Simulation summary

1. triclinic RbCoS₂O₈ (space group P1̄): r²SCAN+U modulus of the cobalt nuclear quadrupole coupling e²Qq/h 181 MHz, highest Co NQR frequency 38.7 MHz, Vzz at the S nucleus -2.97 ×10²¹ V/m², S-site field-gradient asymmetry parameter 0.61, modulus of the sulfur nuclear quadrupole coupling e²Qq/h 4.98 MHz, highest S NQR frequency 2.64 MHz
2. hexagonal BiCa (space group P6₃/mmc): r²SCAN+rVV10 modulus of the bismuth nuclear quadrupole coupling e²Qq/h 985 MHz, highest Bi NQR frequency 164 MHz
3. triclinic LuRbP₂S₆ (space group P1̄): r2SCAN modulus of the lutetium nuclear quadrupole coupling e²Qq/h 916 MHz, highest Lu NQR frequency 190 MHz
4. monoclinic Zn₂KCl₅ (space group P2₁/m): r²SCAN+rVV10 modulus of the zinc nuclear quadrupole coupling e²Qq/h 16.0 MHz, highest Zn NQR frequency 4.57 MHz
5. Sr2ZrVO6 (space group P21/c): r²SCAN+U modulus of the zirconium nuclear quadrupole coupling e²Qq/h 25.8 MHz, highest Zr NQR frequency 7.53 MHz, Vzz at the V nucleus 7.19 ×10²¹ V/m², V-site field-gradient asymmetry parameter 0.11, modulus of the vanadium nuclear quadrupole coupling e²Qq/h 9.04 MHz, highest V NQR frequency 1.93 MHz
6. Mg2Co5NiB2 (space group P4/mbm): r2SCAN modulus of the nickel nuclear quadrupole coupling e²Qq/h 13.6 MHz, highest Ni NQR frequency 6.81 MHz, Vzz at the B nucleus 0.35 ×10²¹ V/m², B-site field-gradient asymmetry parameter 0.79, modulus of the boron nuclear quadrupole coupling e²Qq/h 0.340 MHz, highest B NQR frequency 0.187 MHz
7. triclinic In₂ZnAu₉ (space group P1̄): r2SCAN modulus of the indium nuclear quadrupole coupling e²Qq/h 203 MHz, highest In NQR frequency 33.7 MHz
8. lisiguangite (PtCuBiS₃): r2SCAN modulus of the copper nuclear quadrupole coupling e²Qq/h 10.3 MHz, highest Cu NQR frequency 5.15 MHz
9. NaBaFeAmO6 (space group F-43m): r²SCAN+U modulus of the oxygen nuclear quadrupole coupling e²Qq/h 4.70 MHz, highest O NQR frequency 1.34 MHz
10. Sc4AuSbO (space group Cmcm): r2SCAN modulus of the oxygen nuclear quadrupole coupling e²Qq/h 1.61 MHz, highest O NQR frequency 0.484 MHz
11. orthorhombic InBiBa₂Te₅ (space group Cmc2₁): r²SCAN+rVV10 modulus of the indium nuclear quadrupole coupling e²Qq/h 110 MHz, highest In NQR frequency 16.9 MHz
12. trigonal Ag₂CaBaSb₂ (space group P3̄m1): r²SCAN+rVV10 modulus of the calcium nuclear quadrupole coupling e²Qq/h 0.315 MHz, highest Ca NQR frequency 0.068 MHz, Vzz at the Ag nucleus 13.6 ×10²¹ V/m², Ag-site field-gradient asymmetry parameter 0.00, Vzz at the Sb nucleus -11.9 ×10²¹ V/m², Sb-site field-gradient asymmetry parameter 0.00
13. tetragonal Ga₃ZnSb₄ (space group I4̄2m): r²SCAN+rVV10 modulus of the antimony nuclear quadrupole coupling e²Qq/h 115 MHz, highest Sb NQR frequency 34.6 MHz
14. BaSbF (space group P21/m): r²SCAN+rVV10 modulus of the antimony nuclear quadrupole coupling e²Qq/h 668 MHz, highest Sb NQR frequency 199 MHz, Vzz at the F nucleus 0.14 ×10²¹ V/m², F-site field-gradient asymmetry parameter 0.06
15. tetragonal NiCoZr₆ (space group I4/mmm): r2SCAN modulus of the nickel nuclear quadrupole coupling e²Qq/h 6.45 MHz, highest Ni NQR frequency 3.22 MHz
16. LaNiPdZn (space group R3m): r2SCAN modulus of the nickel nuclear quadrupole coupling e²Qq/h 13.7 MHz, highest Ni NQR frequency 6.84 MHz, Vzz at the Pd nucleus 11.3 ×10²¹ V/m², Pd-site field-gradient asymmetry parameter 0.00, modulus of the palladium nuclear quadrupole coupling e²Qq/h 181 MHz, highest Pd NQR frequency 54.2 MHz
17. cubic RhNiSr₂O₆ (space group Fm3̄m): r²SCAN+U modulus of the oxygen nuclear quadrupole coupling e²Qq/h 6.68 MHz, highest O NQR frequency 2.00 MHz
18. C15H10ClFO3S (space group P-1): r²SCAN+rVV10 modulus of the chlorine nuclear quadrupole coupling e²Qq/h 69.4 MHz, highest Cl NQR frequency 34.8 MHz, Vzz at the F nucleus 27.3 ×10²¹ V/m², F-site field-gradient asymmetry parameter 0.22
19. Ag3Sn2Ge3P6 (space group I-43m): r2SCAN modulus of the germanium nuclear quadrupole coupling e²Qq/h 0.537 MHz, highest Ge NQR frequency 0.089 MHz, Vzz at the P nucleus 4.36 ×10²¹ V/m², P-site field-gradient asymmetry parameter 0.84
20. trigonal RhNaCs₂Br₆ (space group P3̄m1): r²SCAN+rVV10 modulus of the bromine nuclear quadrupole coupling e²Qq/h 290 MHz, highest Br NQR frequency 145 MHz
21. monoclinic BeKH₃ (space group P2₁/c): r2SCAN modulus of the beryllium nuclear quadrupole coupling e²Qq/h 0.860 MHz, highest Be NQR frequency 0.447 MHz
22. Sr6CoRu2O12 (space group C2/m): r²SCAN+U modulus of the ruthenium nuclear quadrupole coupling e²Qq/h 15.9 MHz, highest Ru NQR frequency 4.65 MHz
23. SrPdPtSn (space group R3m): r2SCAN modulus of the palladium nuclear quadrupole coupling e²Qq/h 146 MHz, highest Pd NQR frequency 43.9 MHz, Vzz at the Sn nucleus 19.8 ×10²¹ V/m², Sn-site field-gradient asymmetry parameter 0.00
24. rhombohedral AlZn₂PdSc₄ (space group R3̄m): r2SCAN modulus of the zinc nuclear quadrupole coupling e²Qq/h 1.30 MHz, highest Zn NQR frequency 0.389 MHz, Vzz at the Al nucleus -0.52 ×10²¹ V/m², Al-site field-gradient asymmetry parameter 0.00, modulus of the aluminum nuclear quadrupole coupling e²Qq/h 1.84 MHz, highest Al NQR frequency 0.551 MHz
25. orthorhombic Zn₂CaSr (space group Pmc2₁): r2SCAN modulus of the calcium nuclear quadrupole coupling e²Qq/h 2.09 MHz, highest Ca NQR frequency 0.416 MHz
26. orthorhombic SbO₅As (space group P2₁2₁2₁): r2SCAN modulus of the arsenic nuclear quadrupole coupling e²Qq/h 16.8 MHz, highest As NQR frequency 9.07 MHz
27. tetragonal SnIn₂CuBa (space group I4mm): r2SCAN modulus of the copper nuclear quadrupole coupling e²Qq/h 5.76 MHz, highest Cu NQR frequency 2.88 MHz, Vzz at the In nucleus 9.52 ×10²¹ V/m², In-site field-gradient asymmetry parameter 0.49, modulus of the indium nuclear quadrupole coupling e²Qq/h 178 MHz, highest In NQR frequency 29.1 MHz
28. LaCuO3 (space group R-3c): r2SCAN modulus of the copper nuclear quadrupole coupling e²Qq/h 0.983 MHz, highest Cu NQR frequency 0.492 MHz, Vzz at the O nucleus 12.0 ×10²¹ V/m², O-site field-gradient asymmetry parameter 0.02, modulus of the oxygen nuclear quadrupole coupling e²Qq/h 7.46 MHz, highest O NQR frequency 2.24 MHz
29. orthorhombic TcUCr₂O₈ (space group Cmmm): r²SCAN+U modulus of the technetium nuclear quadrupole coupling e²Qq/h 35.6 MHz, highest Tc NQR frequency 5.77 MHz
30. CeMgSbN (space group P4/nmm): r2SCAN modulus of the antimony nuclear quadrupole coupling e²Qq/h 93.8 MHz, highest Sb NQR frequency 28.1 MHz, Vzz at the N nucleus 0.77 ×10²¹ V/m², N-site field-gradient asymmetry parameter 0.00, modulus of the nitrogen nuclear quadrupole coupling e²Qq/h 0.382 MHz, highest N NQR frequency 0.287 MHz
31. tetragonal Hf₂SrBaO₆ (space group I4̄2m): r2SCAN modulus of the strontium nuclear quadrupole coupling e²Qq/h 30.3 MHz, highest Sr NQR frequency 5.04 MHz, Vzz at the Hf nucleus 0.022 ×10²¹ V/m², Hf-site field-gradient asymmetry parameter 0.00, modulus of the hafnium nuclear quadrupole coupling e²Qq/h 1.78 MHz, highest Hf NQR frequency 0.382 MHz
32. tetragonal Rh₂NiMgN (space group P4/mmm): r2SCAN modulus of the nitrogen nuclear quadrupole coupling e²Qq/h 0.647 MHz, highest N NQR frequency 0.485 MHz